## parallel WSi2N4 bilayer with the top layer sliding from AbBcBbA BcCaCcB to AbBcBbA CaAbAaC stacking, out-of-plane pressure of 4 GPa, stacking labeled bottom to top, anions in uppercase
LDA results
remark: the same calculation in r2SCAN+rVV10 missed its lab check
width of a shear domain wall (Frenkel-Kontorova model): 4.97 nm

## anti-aligned bilayer MgBr2 under interlayer sliding (initial stacking AbC AcB, final stacking AbC BaC), stacking order: bottom → top, anions: uppercase
r2SCAN+rVV10 results
remark: this method missed its lab check
width of a shear domain wall (Frenkel-Kontorova model): 3.65 nm